Simulation summary

[r2SCAN+rVV10] MnCl2 (Cmc21): net magnetic moment = 0.00 μB/atom
[hybrid DFT (HSE06)] Fe5 Pd1 Pt2 (Imm2): net magnetic moment = 2.06 μB/atom
[hybrid DFT (HSE06)] Al1 Co1 La3 S7 (P63), magnetic ordering: ferromagnetic: net magnetic moment = 0.25 μB/atom
[DFT (r2SCAN)] Ge1 O4 V1 (Cmmm): net magnetic moment = 0.17 μB/atom